formula & symmetry & case & theory & remark & result \\
\hline
Zr3SSeTe4 & No. 156 & biaxially strained by -2% in the (0001) plane & r2SCAN meta-GGA & - & theoretical electronic band gap 0.00 eV \\
Sc$_2$S$_2$Se & R-3m & - & rVV10 & - & enthalpy of formation -1.87 eV/atom \\
Ba$_2$RuRhGe$_2$ & P-4m2 & -1% [100] uniaxial strain & HSE06 hybrid DFT & - & theoretical electronic band gap 0.00 eV \\
LaHBrI & R3m & in the unit cell of LaFBrI & HSE06+D3 & without LO-TO splitting & highest-frequency Γ mode without LO–TO splitting 860 cm⁻¹ \\
LaMnFeGe$_2$ & I-4m2 & in the unit cell of LaMnFeSi$_2$ & r2SCAN meta-GGA & doubtful: a control may not isolate what it is meant to, or may not be quite as described & N(E) within ~0.2 eV of E$_F$ 0.588 states/eV per atom; spin polarisation of the electronic states near the Fermi level -32.36 %; largest atomic spin magnetic moment 3.476 μB \\
tin tetrahydride (SnH$_4$) & C2/c & at 1 GPa & r²SCAN+D3(BJ) & without LO-TO splitting & highest-frequency Γ mode without LO–TO splitting 1962 cm⁻¹ \\
Fe2BiSbO8 & Immm & - & GGA-PBEsol & not the ground state; doubtful & B$_0$ 153 GPa \\
SrPtAgGe$_2$ & I-4m2 & - & SevenNet-0 (machine-learned potential) & without LO-TO splitting & highest-frequency Γ mode without LO–TO splitting 174 cm⁻¹ \\
NbMo$_3$CN & Imm2 & - & GGA-PBEsol & - & B$_0$ 291 GPa \\
Ru$_3$Cu$_2$Ag & P3m1 & - & r2SCAN meta-GGA & - & V/N 13.7 Å³/atom \\
HfAgZn$_4$ & P4/mmm & - & GGA-PBEsol & - & N(E) within ~0.2 eV of E$_F$ 0.359 states/eV per atom; isotropic shear modulus μ (Hill approximation) 52.58 GPa; Young's modulus (Voigt–Reuss–Hill average) 136.3 GPa; C$_{11}$ 157.6 GPa; C$_{12}$ 88.11 GPa; C$_{13}$ 93.47 GPa \\
Ta$_5$Mo$_3$ & Im-3m & - & r²SCAN+rVV10 & - & N(E) within ~0.2 eV of E$_F$ 0.960 states/eV per atom \\
CdPbO3 & R-3 & on the lattice of CdSnO3 & r2SCAN meta-GGA & doubtful & ε(0) 12.4 \\
PbZnSe2 & Pmn21 & - & GGA-PBEsol & - & electron effective mass 0.33 m₀ \\
Nb$_5$VIn$_2$ & I4/mmm & - & GGA-PBEsol & - & v$_L$ (polycrystal) 5.183 km/s; polycrystalline transverse sound velocity 2.615 km/s; Debye temperature Θ$_D$ from the average sound velocity 334.2 K \\
NaScBi$_2$O$_6$ & R3 & - & GGA-PBEsol & - & V/N 14.0 Å³/atom \\